DFT (r2SCAN) predicts that the orthorhombic Zr₂ZnC(001) surface (Cmcm, #63) (4.5 Å thick) has a work function of 3.35 eV.
hybrid DFT (HSE06) predicts that the trigonal MgCd₂Se₃(112̄0) surface (P3̄m1, #164) (7.9 Å thick) has a calculated smallest direct gap of 1.201 eV.
r2SCAN+rVV10 predicts that a neutral vacant Y site in hexagonal Y₃NiZn₂Al₃ (P6̄2m, #189) (27 atoms per supercell, pure elements as reference) has a formation energy of 3.69 eV.
OFR2 predicts that Sb at the Pd position in C11b Ti₂Pd (1 out of 9) has a density of states within about 0.4 eV of the Fermi level of 0.834 states/eV per atom.
HSEsol+SOC gives tetragonal BaAl₂S₄ (I422, #97) a calculated smallest direct gap of 4.798 eV. Experiment gives BaAl2S4 (cubic, Pa-3) a band gap of 4.1 eV.
DFT-PBEsol gives Ir at the Pb position (6-fold site) in tetragonal Pb₃O₄ (P4₂/mbc, #135) (1 out of 12) a net spin moment of the cell of 1 μB and a largest spin moment on one atom of 0.468 μB.
WC gives a neutral vacant Ga site (site 4 of 4) in triclinic Ga₄Al₃AsSb₆ (P1, #1) (42 atoms per supercell, pure elements as reference) (remark: doubtful: it includes the strain energy of another functional's geometry) a formation energy of 2.15 eV.
DFT (r2SCAN) gives BaSrLa2CoTe2O12 (R3) a shear modulus (Hill average) of 53.39 GPa, a Young's modulus (Hill average) of 138.2 GPa, a largest spin moment on one atom of 2.633 μB, an energy of mixing from Ba2La2CoTe2O12 and Sr2La2CoTe2O12 in the R-3 structure of 3.042 meV/atom, a Poisson's ratio (Hill average) of 0.294 and a longitudinal speed of sound in a polycrystal of 5.279 km/s.
DFT-PBEsol gives Sb at the Ge position in tetragonal VWGeSi₃ (P4mm, #99) (1 out of 4) a density of states within about 0.4 eV of the Fermi level of 0.308 states/eV per atom.
DFT (r2SCAN) predicts that W at the Ga position in rocksalt GaN (1 out of 16) has a substitution energy of 2.18 eV.
WC+SOC predicts that a neutral Ba interstitial in Ba2Al (I4/mmm) (27-atom cell) has a density of states within about 0.4 eV of the Fermi level of 0.991 states/eV per atom.
rev-vdW-DF2 predicts that Pt at the Rh position (site 3 of 3) in monoclinic LaRh₃ (C2/m, #12) (1 out of 27) (remark: doubtful: it includes the strain energy of another functional's geometry) has a substitution energy of -0.75 eV.
PET-MAD-S 1.6+D3(BJ) (machine-learned potential) gives monoclinic ordered Sn₀.₇₅Ge₀.₂₅S₀.₂₅Se₁.₇₅ (Cm, #8) a volume of 24.9 Å³/atom.
DFT (LDA) gives tetragonal RhAg₂Zn₅ (I4/mmm, #139) (remark: doubtful: it includes the strain energy of another functional's geometry) a formation energy of -0.18 eV/atom.
r2SCAN+rVV10 predicts that the (001) surface of FeTi2O5 (Cmcm) (5.0 Å film) has a largest spin moment on one atom of 3.508 μB.
SevenNet-0 (machine-learned potential) predicts that SrCa2Cu3O6 (C2/m) has a shear modulus (Hill average) of 58.50 GPa, a Young's modulus (Hill average) of 149.8 GPa, a highest zone-centre vibration of the computed cell of 517.6 cm⁻¹, an energy of mixing from SrCuO2 and CaCuO2 in the P4/mmm structure of 8.308 meV/atom, a Poisson's ratio (Hill average) of 0.280 and a longitudinal speed of sound in a polycrystal of 6.188 km/s.
MGGAC predicts that rhombohedral RhTe₆Cl₃ (R3̄c, #167) has a calculated widest gap near the Fermi level of 1.694 eV and a calculated gap between filled and empty levels of 1.694 eV.
hybrid DFT (HSE06) gives monoclinic ordered CaLaAl₀.₅Ga₀.₅S₄ (Pm, #6) a calculated band gap of 2.48 eV.
DFT (r2SCAN) predicts that the (010) surface of Ir2MnTe6 (C2/m) (4.0 Å film) has a mean distance to the nearest neighbour of 2.558 Å, a distance between the film's outermost nuclei of 3.259 Å and a shortest distance between two atoms of 2.519 Å.
DFT (r2SCAN) gives a neutral S vacancy (site 2 of 3) in Zn6S5Se (C222) (24-atom cell, from the pure elements) a formation energy of 4.06 eV.
MS-PBEl predicts that the rhombohedral LiLuTe₂(112̄0) surface (R3̄m, #166) (10.5 Å thick) has a calculated smallest direct gap of 1.212 eV.
hybrid DFT (HSE06) predicts that the orthorhombic ordered Hg₀.₅Zn₀.₅S(010) surface (Pna2₁, #33) (4.0 Å thick) has a surface energy of 0.22 J/m2.
DFT (LDA) predicts that Sn substituting for Ga in TaNiGa (P31m) (1 in 9) (remark: doubtful: it includes the strain energy of another functional's geometry) has a substitution energy of 1.01 eV.
DFT (r2SCAN) gives Cr at the Re position in rhombohedral Li₂ReO₃ (R3̄c, #167) (1 out of 8) a substitution energy of -3.45 eV.
PET-OMat-S (machine-learned potential) predicts that monoclinic Y₄SiPTe₂ (P2/m, #10) has an elastic Debye temperature of 309.2 K.
r2SCAN+SOC predicts that a neutral B interstitial defect in tetragonal Mg₂Au₉Zn (P4/mmm, #123) (24-atom simulation cell) has a density of states within about 0.4 eV of the Fermi level of 0.274 states/eV per atom.
r2SCAN+D3(BJ) gives Ge at the vanadium position in zircon-type LuVO₄ (I4₁/amd, #141) (1 out of 6) a substitution energy of 5.39 eV.
PET-OMAD-S (machine-learned potential) gives monoclinic InGaAl₄Sb₂As₄ (Cm, #8) a shear modulus (Hill average) of 30.86 GPa, a Young's modulus (Hill average) of 78.56 GPa, a highest zone-centre vibration of the computed cell of 351.7 cm⁻¹, an energy of mixing from InGaAl4Sb6 and InGaAl4As6 in the Cm structure of 19.85 meV/atom, a Poisson's ratio (Hill average) of 0.273 and a Vickers hardness (empirical estimate) of 4.659 GPa.
HSE12 predicts that tetragonal HgTlCl (P4/nmm, #129) has a calculated band gap of 0.00 eV.
DFT-PBEsol gives a (101) film of Nb2Pt (about 12 Å thick, with V for the outermost Nb) a mean distance to the nearest neighbour of 2.618 Å, a height between the outermost atoms of 10.08 Å and a distance from a replaced site to the nearest atom of the rest of the film of 2.507 Å.
rVV10 gives monoclinic ordered GeS₀.₂₅Se₀.₇₅ (P2₁/m, #11) a mean spacing of the layers of 5.588 Å.
BEEF-vdW gives the trigonal La₂Pt₆Zn(0001) surface (P3̄m1, #164) (6.1 Å thick) (remark: doubtful: it includes the strain energy of another functional's geometry) a surface energy of 0.78 J/m2.